DFT results

Cs2Mg2PBi (space group P4mm) by r²SCAN+D4 -> electron band mass 0.38 m0
Rb2YBiTe4 (space group P2/m) by DFT (PBEsol) (remark: doubtful) -> electron band mass 0.21 m0
GdYO2F2 (space group C2/m) by DFT (PBEsol) (remark: doubtful) -> electron band mass 7.22 m0
Ba3Mg3AsP2H3 (space group R3) by r2SCAN meta-GGA -> electron band mass 0.42 m0
AlGa2AsO7 (space group Cm) by TASK -> electron band mass 0.41 m0
Cs2AuCl (space group R3m) by DFT (PBEsol) -> electron band mass 0.42 m0
BaMg2SbBi (space group P3m1) by PBEsol+D3(BJ) -> electron band mass 0.30 m0
BeAg2SiS4 (space group I-4) by TASK -> electron band mass 0.41 m0
PbScO2F (space group P2_1/m) by r2SCAN meta-GGA -> electron band mass 0.80 m0
CsRbLi2Te2 (space group P4mm) by r2SCAN meta-GGA -> electron band mass 0.27 m0
Y2Zn2AsSbO2 (space group P4mm) by r2SCAN meta-GGA -> electron band mass 1.14 m0
Sr2ScSbO6 (space group R-3) by r²SCAN+D3(BJ)-ATM -> electron band mass 0.63 m0
CsAg3Br4 (space group Pm-3m) by TASK -> electron band mass 0.32 m0
BeScAlSe4 (space group I-4) by DFT-LDA -> electron band mass 0.85 m0
Mg2CdZnO4 (space group I-42m) by rev-vdW-DF2 -> electron band mass 0.24 m0
CuGaSeS (space group Cc) by r²SCAN+D3(BJ)-ATM -> electron band mass 0.13 m0
CdCN2 (space group I-4m2) by r²SCAN-L -> electron band mass 0.71 m0
zinc cyanamide (space group R-3m) by GLLB-SC -> electron band mass 0.66 m0
Cd2SnSiAs4 (space group I-4) by r2SCAN meta-GGA -> electron band mass 0.04 m0
RbNaMg2As2 (space group P4mm) by SG4 -> electron band mass 0.12 m0
ScGa5N6 (space group P3m1) by DFT (PBEsol) -> electron band mass 0.20 m0
Ga6P3SbAs2 (space group Cm) by r2SCAN meta-GGA -> electron band mass 0.12 m0
SrCrF6 (space group P312) by rSCAN (remark: doubtful) -> electron band mass 5.85 m0
Li2HgI4 (space group P-42m) by r2SCAN meta-GGA -> electron band mass 0.27 m0